## CH3C(CH2)CH3/D0_23-ZrAl3(110) (Al-terminated)
rev-vdW-DF2 results
smallest bond length between C of the adsorbate and Al of the surface: 2.01 Å
d_max(C-C) within the adsorbate: 1.54 Å

## CH3CH(CH2)CH3 on the Al-terminated CuAl2(001) slab (θ phase, initial N adatom density 8.2 per nm²), supercell area of 1.46 nm²
rev-vdW-DF2 results
remark: the surface itself rearranges; the layer rearranges into a higher form than its reference, and a lower one may exist; the layer has a lower arrangement that the search missed; the search may have missed a lower arrangement of the layer; may include a further rebuilding of the surface
smallest bond length between C of the adsorbate and Al of the surface: 1.99 Å
d_max(C-C) within the adsorbate: 1.54 Å

## CF2 on mixed terminal-Cl/bridging-OH chlorinated α-Al2O3(0001) at 5.1 and 5.1 per nm² respectively, molecularly adsorbed at 0.73 per nm²
r²SCAN+rVV10 results
remark: at best metastable, as a reacted form is lower in r2SCAN+rVV10; a bond of the surface opens
shortest C_ads–Al_surf bond distance: 1.99 Å
shortest C_ads–O_surf bond distance: 1.39 Å
smallest H-acceptor separation among surface-donated O-H···F hydrogen bonds: 1.51 Å
largest C-F bond length change, adsorbed minus free molecule: 0.132 Å

## adsorbed CH2CHN(CH2)CH2 on Al-terminated Ni2Al3(10-11)
rev-vdW-DF2 results
smallest bond length between C of the adsorbate and Al of the surface: 2.07 Å
intramolecular C–C bond length of the adsorbed species: 1.44 Å
longest C–N bond in the adsorbed species: 1.46 Å